Simulation summary

0.25 ML O(hcp)/Ru(0001)-(2×2), surface Ru atom (bonded to O and 9 Ru, and to N of the adsorbate; 1.1 Å below the adsorbate-free surface's top heavy atom; one of 2 alike) beside intact adsorbed benzotriazole, 0.99 nm⁻² coverage
functional: RPBE ΔSCF on r²SCAN+rVV10 geometries
remark: its lab check passed, but had no case like this
E_B(Ru 3d5/2) (E_F = 0, calibrated to one experimental line): 280.06 eV
binding energy offset of the ruthenium 3d5/2 photoemission peak from the substrate's own peak: 0.07 eV

O in place of one Si atom 4.6 Å below the Si/Ti-terminated C54-TiSi2(131) surface, axes a < b < c, O relaxes off the site
functional: rev-vdW-DF2
remark: this method missed its lab check on pure metals
reaction energy for substituting O for Si, consuming H2O(g) and releasing H2(g) and Si(s): 1.70 eV

InF3(01-12), reaction In(Me2amd)* + 2 F* → In vacancy + InF2(Me2amd)(g) (Me2amd = N,N'-dimethylacetamidinate) at a top In atom (originally bonded to 6 F), 1.17 nm² cell
functional: ωB97M-V//r²SCAN+rVV10
remark: not checked against measurements
etch product desorption energy: 4.89 eV

amorphous In-Ga-Zn oxide (In:Ga:Zn = 1:2:1), mean spectrum of 32 random O atoms, defect-free, 1 eV broadening, energy scale calibrated to ZnO's measured peak
functional: r²SCAN with a full core hole
remark: not checked against measurements; a learned potential made the glass
height of the only peak in the O K-edge absorption cross-section: 0.97 Mb

alpha-quartz silicon dioxide, B-P pair (B_Si–P_Si), charge 0, C1 symmetry, local vibrational mode: the 3rd highest of 6, mainly a stretch of O-P
functional: r2SCAN
remark: its lab check passed, but had no case like this
harmonic vibrational frequency shift on substituting ¹⁰B for the defect's ¹¹B: 1.5 cm^-1
harmonic wavenumber shift Δν for ¹⁸O-for-¹⁶O substitution at one oxygen atom 1.46 Å from the defect's phosphorus: -32.1 cm^-1

the gas-phase dissociative ionization e⁻ + Ta(OH)2 → Ta(OH) + OH⁺ + 2 e⁻
functional: PBE0-D3(BJ)//ωB97X-D3(BJ)
remark: not checked against measurements; a ground state's spin is unsure
thermodynamic threshold energy at 0 K: 18.74 eV

reaction CH2CHCHC* → CHCHCHC* + H* on Ru/Si-terminated CsCl-type RuSi(110)
functional: RPBE//rev-vdW-DF2
E_a from the adsorbed reactant: 0.98 eV

an intermediate of the gas-phase ligand exchange Ga(C2H5)3 + AlCl3 → Ga(C2H5)2Cl + Al(C2H5)Cl2, singlet, with both the old and the new bonds
functional: PBE0-D3(BJ)//ωB97X-D3(BJ)
remark: not checked against measurements
H_rel (298 K, separated reactants as zero): -102.5 kJ mol⁻¹

isolated neutral K–V diatomic system, unrestricted formalism, lowest electronic state obtained
functional: scalar-relativistic CCSD(T)
remark: less sure, as one determinant describes the pair poorly; unlike r2SCAN's
N_α − N_β at R = 2 Å: 4
N_α − N_β at R = 2.2 Å: 4

gaseous HfCp(NMe2)3, name: (cyclopentadienyl)tris(dimethylamido)hafnium
functional: ωB97X-D3(BJ)
net atomic charge of hafnium in the Hirshfeld scheme: 0.63 e
Hirshfeld charge of the cyclopentadienyl ligand: -0.06 e
least positive Hirshfeld partial charge on a dimethylamido (NMe2) ligand: -0.21 e
max q_Hirshfeld(NMe2 ligand): -0.18 e

gas-phase reaction GeCl3(OiPr) → GeCl2(OiPr) + Cl
functional: PBE0-D3(BJ)
Ge-L bond length in the reactant (L = leaving ligand, bound through Cl): 2.126 angstrom
total bond order to the leaving ligand (Wiberg-Mayer analysis): 0.87
relaxed force constant of the dissociating bond: 259 N/m
Bader charge of the leaving ligand in the reactant: -0.53 e
vertical bond dissociation energy, electronic energy only: 385 kJ mol⁻¹

the gas-phase dissociative ionization e⁻ + Ni(NH3) → Ni + NH3⁺ + 2 e⁻
functional: PBE0-D3(BJ)//ωB97X-D3(BJ)
remark: not checked against measurements; a ground state's spin is unsure
thermodynamic threshold energy at 0 K: 10.70 eV

the aqueous equilibrium [SiF2(OH)2(H2O)] ⇌ [SiF2(OH)3]⁻ + H⁺
functional: PBE0-D3(BJ)/SMD//B3LYP-D4 with 12 explicit outer waters
remark: the same calculation in ωB97M-V/SMD missed its lab check; the method's mean absolute error on like measurements is 2.2 log units
pKa value at 25 °C: 2.2

Si(100)-(2×1), with one H on each dimer atom, reaction Si-H* + SiMe3(NC4H8) → Si-SiMe3* + pyrrolidine (ligand exchange on a hydrogen-ended surface), 1.18 nm² cell
functional: ωB97M-V//r²SCAN+rVV10
remark: not checked against measurements
forward reaction barrier from the adsorbed state: 1.30 eV
ΔE_TS with reactants at infinite separation as reference: 0.68 eV
reverse barrier from the adsorbed products: 0.95 eV
energetic span δE, max(E_j − E_i) with state j after state i, desorption included: 1.30 eV

cubic NiSi2 (nickel disilicide) [Fm-3m], disorder due to antisite defects, S_LRO = 0.74, versus 1 for the ordered crystal and 0 for random site occupancy
functional: r²SCAN on PBEsol geometries
density of states at the Fermi level: 0.27 states/(eV atom)
energy per atom relative to the perfect crystal: 0.137 eV atom⁻¹

isolated neutral Mg–Fe diatomic system, vs. E_cm, classical scattering on the repulsive part of V(r), lowest state found
functional: scalar-relativistic r²SCAN
remark: not checked against measurements
diffusion cross-section Q⁽¹⁾ at E = 100 eV: 2.86 Å²
diffusion cross-section Q⁽¹⁾ at E = 300 eV: 1.63 Å²
diffusion cross-section Q⁽¹⁾ at E = 1000 eV: 0.751 Å²
diffusion cross-section Q⁽¹⁾ at E = 3000 eV: 0.345 Å²

amorphous In-Zn oxide (In:Zn = 1:1), In atom (bonded to 5 O and 1 H; to 6 O without the defect; 1.86 Å from the defect) at an O vacancy holding two H (charge 0; as two H on metals; the missing O was bonded to 3 In and 1 Zn; nearest metals Zn at 1.9 Å, In at 2.1 Å, In at 2.2 Å, In at 2.7 Å and Zn at 3.2 Å)
functional: LAK on r²SCAN geometries
remark: such values missed their lab check, which had only other elements; a learned potential made the glass
¹¹⁵In quadrupolar coupling constant C_Q: 211 MHz

gas-phase dissociative ionization e⁻ + GeMe3(SiMe3) → GeMe3 + SiMe3⁺ + 2 e⁻
functional: PBE0-D3(BJ)//ωB97X-D3(BJ)
remark: not checked against measurements
thermodynamic threshold energy at 0 K: 9.39 eV

one Cl atom replacing one O atom in amorphous In-Ga-Zn oxide (In:Ga:Zn atomic ratio 2:3:1), oxygen position formerly bound to one gallium (1.83 Å) and two indium atoms (2.01, 2.33 Å)
functional: r2SCAN
remark: a learned potential made the glass; not checked against measurements; one site in one model
energy change on filling the oxygen vacancy from ½Cl2 (charge 0 before and +1 after, Fermi level at the conduction band edge, negative if favourable): -0.77 eV
energy change on filling the oxygen vacancy from ½Cl2 (charge +2 before and +1 after, Fermi level at the conduction band edge, negative if favourable): -2.23 eV

interstitial O in a stack with an a-SiO2 dielectric, TaN(001) top and bottom electrodes and 4.0 extra O per nm², at interface 2, 2.1 Å away from the last atomic plane of the electrode, 8.0×10¹³ cm⁻²
functional: LAK
remark: one site in one model
Bader electron transfer from the defect to the electrode: -0.84
Bader charge of the O atom: -0.97 e

gaseous RhCp(C2H4)2, name: (cyclopentadienyl)bis(ethylene)rhodium
functional: ωB97X-D3(BJ)
net atomic charge of rhodium in the Hirshfeld scheme: 0.37 e
Hirshfeld charge of the cyclopentadienyl ligand: -0.10 e
Hirshfeld charge on each ethylene ligand: -0.13 e

the reaction Al(C2H5)3Br* → Al(C2H5)2Br* + C2H5* on Al/Sc-terminated Al3Sc(111)
functional: harmonic transition-state theory on r²SCAN+rVV10//rev-vdW-DF2
remark: the same calculation in rev-vdW-DF2 missed its lab check on barriers; DFT didn't follow the whole path
decadic logarithm of the forward rate coefficient in s⁻¹ at 200 °C: 9.1
decadic logarithm of the forward rate coefficient in s⁻¹ at 300 °C: 9.5
decadic logarithm of the forward rate coefficient in s⁻¹ at 400 °C: 9.9
base-10 logarithm of the per-site reverse rate constant in s⁻¹ at 300 °C and unit coverages: 4.0

the gas-phase dissociative ionization e⁻ + ReO2F2 → ReOF2 + O⁺ + 2 e⁻
functional: B2GP-PLYP-D3(BJ)//ωB97X-D3(BJ)
remark: not checked against measurements
thermodynamic threshold energy at 0 K: 19.47 eV

Pca2₁ ZrO2, pinned to the (001) surface mesh of the polar phase at -2% biaxial strain, own lowest-energy film orientation
functional: HSE06 on r²SCAN+rVV10 geometries
remark: not checked against measurements
theoretical band-gap energy: 5.41 eV